Calculations on an O atom (bonded to 2 In and 2 Zn; 2.70 Å from the defect) at interstitial H (charge -1; as a hydroxyl; nearest metals Zn at 2.4 Å, In at 2.5 Å, Zn at 2.6 Å, In at 2.8 Å and In at 3.1 Å) in amorphous In-Zn mixed oxide with a molar In-to-Zn ratio of 2:1 with r2SCAN (remark: such values missed their lab check; a learned potential made the glass; metals trap two of the electrons, and in HSE06 such forms are almost never as stable as charge +1; includes a lasting rearrangement of the glass) yield a quadrupole coupling C_Q of ¹⁷O of 1.92 MHz and a field-gradient asymmetry η of 0.75. Calculations on AsH3 adsorbed on fluorinated rutile TiO2(110), with 5.2 terminal F and 5.2 bridging F per nm² (coverage 0.87 per nm², intact) with r²SCAN+rVV10 (remark: the surface is metastable, as it has a lower form) yield a shortest nonbonded distance from adsorbate As to surface F of 3.19 Å and a largest change in As-H bond length on adsorption of -0.003 Å. Calculations on the recoil ejection of Hf(NH3) from the surface of aminated monoclinic HfO2(001), with 3.8 bridging NH2 and 3.8 bridging OH per nm², then modified (added HF: 0.9 per nm²) (kick along the outward normal to the group Hf(NH3) as a whole, which has 5 Hf-O and 1 Hf-F bonds to the surface and whose Hf lies 2.72 Å below the highest atom, 1.06 nm² cell at 0 K) with HSE06 on r²SCAN geometries (remark: not checked against measurements) yield a frozen-atom removal energy (to take neutral Hf(NH3) far away with every atom frozen) of 24.79 eV. With HSE06, we obtain for H interstitial in amorphous In-Hf-O (In:Hf = 5:1) (155-atom sample no. 1) (remark: a learned potential made the glass; the activation energy is too high, to judge by measurements on In-Ga-Zn oxides) a long-range migration barrier from the deepest site (charge +1) of 1.44 eV. With B3LYP-D4/C-PCM, we obtain for aqueous-phase silicon–nitrogen bond hydrolysis assisted by NH₃ in silicon nitride modeled as the Si(NHSiH₃)(NH₂)₂-NH₂ cluster (3 further explicit waters, etchant at 1 mol/L, associative path) (remark: this method missed its lab check; ωB97M-V's Si-N barriers are far below those from measured etch rates) a Gibbs energy rise at 25 °C (between the two points that set ωB97M-V's barrier) of 74.7 kJ/mol. Calculations on a Zn atom (bonded to 4 O; 2.51 Å from the defect) at interstitial H (charge -1; as H on metal; nearest metals In at 1.8 Å, Ga at 1.9 Å, Zn at 2.5 Å, Zn at 3.2 Å and In at 3.3 Å) in a-InGaZnO (In:Ga:Zn = 2:1:3) with r2SCAN (remark: not checked against measurements; a learned potential made the glass; usually not the lowest form at this charge; includes a lasting rearrangement of the glass; without the cell's charged background, about 0.2 eV higher per unit of positive charge; with the core hole its sign may differ) yield an initial-state Zn 1s binding-energy shift (relative to its element's mean in the defect-free film) of -0.31 eV and an initial-state Zn 1s binding-energy shift (relative to the same atom without the defect) of 0.08 eV. With r2SCAN, we obtain for Al incorporated on the Si sublattice next to Al incorporated on the Si sublattice (Al_Si–Al_Si) in alpha-quartz silicon(IV) oxide (P3₂21) (in its lowest form at each charge) (remark: not checked against measurements) a lowest principal value of the elastic dipole (positive if it expands the crystal) (charge 0) of -7.9 eV, a middle principal value of the elastic dipole (positive if it expands the crystal) (charge 0) of 9.8 eV and a highest principal value of the elastic dipole (positive if it expands the crystal) (charge 0) of 12.6 eV. With ωB97X-D3(BJ), we obtain for the reactant complex of the gas-phase ligand exchange TiHCpCl2 + BH3 → TiH2CpCl + BH2Cl (singlet) a Ti-Cl distance (bond that the reaction breaks) of 2.24 Å, a Ti-Cl Mayer bond order (bond that the reaction breaks) of 1.14, a B-H distance (bond that the reaction breaks) of 1.26 Å, a B-H Mayer bond order (bond that the reaction breaks) of 0.63, a Ti-H distance (bond that the reaction forms) of 1.91 Å and a Ti-H Mayer bond order (bond that the reaction forms) of 0.32. With DD-PBE0 on HSE06 geometries, we obtain for Al incorporated on the Sn sublattice next to Nb incorporated on the Sn sublattice (Al_Sn–Nb_Sn) in rutile tin(IV) oxide (P4₂/mnm) (charge +1, spin 1/2, about Cs symmetry, nucleus: Nb with 6 O at 1.89 to 2.08 Å, part of the defect, 4.69 Å from the atom with the most spin) (remark: not checked against measurements) a quadrupole coupling eQVzz/h of ⁹³Nb of -64.6 MHz. Calculations on an Al atom (in C4H10AlO2; bonded to 2 O, and to 3 O of the surface) of the adsorbed product of the step O-AlMe(OiPr)* + H2O2 → O-Al(OMe)(OiPr)* + H2O (earlier: AlMe2(OiPr) monomer binds at O-H and loses Me as CH4) on hydroxylated α-Al₂O₃(0001) termination with 15.3 μ-OH/nm² (coverage 0.73 per nm²) with HSE06 ΔSCF on r²SCAN+rVV10 geometries (remark: its lab check passed, but had no case like this; the product may have lower forms) yield a core-level Al 2p3/2 binding-energy shift (relative to the substrate's own line) of 0.17 eV. With r²SCAN+rVV10, we obtain for O₃ adsorbate on hydroxylated monoclinic ZrO₂(1̄11) with surface densities of 2.3 nm⁻² terminal OH, 2.3 nm⁻² bridging OH and 2.3 nm⁻² H₂O (coverage 0.75 per nm², intact) (remark: not checked against measurements) an adsorption energy (negative if bound) of -0.86 eV. Calculations on an ordered monolayer of the carboxylic acid C7HF5O2 (R-COOH → RCOO* + ½ H2, R = pentafluorophenyl) on adsorbate-free RuAl(110) (3.19 molecules per nm², 2 per cell) with r²SCAN+rVV10 on rev-vdW-DF2 geometries (remark: not checked against measurements; r2SCAN+rVV10's magnetism here may be an artefact) yield a reaction energy per molecule (from the uncoated surface and the gas, negative if favourable) of -1.87 eV and a work function of the uncoated surface of 4.82 eV.